First-principles data

crystal; space group; functional; result
K2PH2; Cm; r2SCAN; "mass density 1.48 g/cm³; cohesive energy 2.27 eV/atom"
CeIr4B4; P4_2/n, no. 86; r2SCAN; Fermi-level spin polarization magnitude 0.0 %